cubic perovskite TaLiO3 / PET-MAD-S 1.6 (machine-learned potential) / lowest zone-center optical phonon frequency (negative if imaginary): -231.1 1/cm
ZrSe2, two-dimensional (2D) nanosheet, +2.4% uniaxial strain along the shortest lattice vector, other dimensions fixed / DFT-PBEsol / lowest zone-center optical phonon frequency (negative if imaginary): 102.2 1/cm
epsilon-InSe, (0001) in-plane biaxial strain of +2% / PET-OMAD-S+D3(BJ) (machine-learned potential) / lowest zone-center optical phonon frequency (negative if imaginary): 24.06 1/cm
δ′-NbN [P63/mmc] / DFT-PBEsol / lowest zone-center optical phonon frequency (negative if imaginary): 177.9 1/cm
GeGa2Se2Te2 [I-4m2] / SevenNet-0 (machine-learned potential) / lowest zone-center optical phonon frequency (negative if imaginary): -119.2 1/cm
Hg6SSe5 [R3, no. 146] / DFT-PBEsol / lowest zone-center optical phonon frequency (negative if imaginary): 20.70 1/cm
Ti2MoGeSi5 [Cm] / PET-OMat-S (machine-learned potential) / lowest zone-center optical phonon frequency (negative if imaginary): 137.7 1/cm
Zn2ScAu [Fm-3m, no. 225] / PET-MAD-S 1.6 (machine-learned potential) / lowest zone-center optical phonon frequency (negative if imaginary): 113.9 1/cm
Ca2GeO4 [P63mc] / DFT-PBEsol / lowest zone-center optical phonon frequency (negative if imaginary): -183.2 1/cm
GaP [R-3m, no. 166], (0001) in-plane biaxial strain of +2.4% / DFT-PBEsol / lowest zone-center optical phonon frequency (negative if imaginary): 70.64 1/cm
Al2Co [I4/mmm, no. 139] / PET-OMat-S (machine-learned potential) / lowest zone-center optical phonon frequency (negative if imaginary): 218.6 1/cm
Au2NiIn [Pmmm] / DFT-PBE / lowest zone-center optical phonon frequency (negative if imaginary): 60.66 1/cm
alpha-quartz SiO2 [P3221, no. 154], -2.4% uniaxial strain parallel to [0001] / DFT-PBE / lowest zone-center optical phonon frequency (negative if imaginary): 115.7 1/cm / average ε∞: 2.440; vs observed: unstrained SiO2 (α-quartz, P3121): electronic permittivity 2.4
SnMgN2 [R3m, no. 160] / MACE-MPA-0 (machine-learned potential) / lowest zone-center optical phonon frequency (negative if imaginary): 119.7 1/cm
Ca3NP [Pm-3m] / DFT-PBEsol / lowest zone-center optical phonon frequency (negative if imaginary): 104.8 1/cm
AlGaInSb3 [Cm, no. 8] / DFT-PBEsol / lowest zone-center optical phonon frequency (negative if imaginary): 44.71 1/cm
RuNiSi2 [P21] / DFT-PBEsol / lowest zone-center optical phonon frequency (negative if imaginary): 144.4 1/cm
TiNbGe2 [Cmmm, no. 65] / DFT-PBE / lowest zone-center optical phonon frequency (negative if imaginary): 25.52 1/cm
ordered Ga0.25Al0.75N [P-4m2, no. 115], at 10 GPa / DFT-PBEsol / lowest zone-center optical phonon frequency (negative if imaginary): 183.8 1/cm / average ε∞: 4.789 / static refractive index n(0) averaged over directions: 2.188 / birefringence (ne − no): 0.001
rocksalt TiN, +2% uniaxial strain parallel to [001] / DFT-PBE / lowest zone-center optical phonon frequency (negative if imaginary): 448.0 1/cm
MoHf3Si4 [Pm, no. 6] / MACE-MPA-0 (machine-learned potential) / lowest zone-center optical phonon frequency (negative if imaginary): 85.49 1/cm
YScN2 [P4/mmm, no. 123] / PET-OMat-S (machine-learned potential) / lowest zone-center optical phonon frequency (negative if imaginary): -116.4 1/cm
ordered Ta0.5Nb0.5Bi [Imm2, no. 44] / DFT-r2SCAN / lowest zone-center optical phonon frequency (negative if imaginary): 80.79 1/cm
GaInPSb [Pmm2, no. 25], (100) in-plane biaxial strain of +2.4% / PBEsol+D3(BJ) / lowest zone-center optical phonon frequency (negative if imaginary): 50.65 1/cm
ordered Hf0.5Zr0.5O2 [P-4m2, no. 115] / DFT-PBE (remark: doubtful) / lowest zone-center optical phonon frequency (negative if imaginary): 54.33 1/cm
TiSnPb2O6 [Amm2, no. 38] / DFT-PBEsol / lowest zone-center optical phonon frequency (negative if imaginary): -48.96 1/cm / average ε∞: 6.567 / static refractive index n(0) averaged over directions: 2.563
NbW2Si6 [C222] / MACE-MPA-0 (machine-learned potential) / lowest zone-center optical phonon frequency (negative if imaginary): 128.6 1/cm
WC-type MoN, (0001) in-plane biaxial strain of +3% / DFT-PBE / lowest zone-center optical phonon frequency (negative if imaginary): 421.0 1/cm
Zr2HfPb3O9 [Cmmm, no. 65] / MACE-MPA-0 (machine-learned potential) / lowest zone-center optical phonon frequency (negative if imaginary): -124.3 1/cm
PdPt2CoSi4 [Pm, no. 6] / SevenNet-0 (machine-learned potential) / lowest zone-center optical phonon frequency (negative if imaginary): 61.01 1/cm
WPF [P-6m2] / DFT (LDA) / lowest zone-center optical phonon frequency (negative if imaginary): -322.9 1/cm
trigonal Te [P3221], +3.6% uniaxial strain along [0001] / rev-vdW-DF2 / lowest zone-center optical phonon frequency (negative if imaginary): 74.77 1/cm